Sc3InAl4N8 [Pm] was studied in MACE-MPA-0 (machine-learned potential), where its bulk modulus B equals 152 GPa.

Within PET-MAD-S 1.6 (machine-learned potential), Cu4P4As3N5 [P1] is found to have a bulk modulus B of 100 GPa.

InGaSb2 [I-42d] was studied in PET-MAD-S 1.6+D3(BJ) (machine-learned potential), where its bulk modulus B equals 47 GPa.

Ba4N4ClF [C2] was studied in PET-MAD-S 1.6 (machine-learned potential), where its bulk modulus B equals 36 GPa.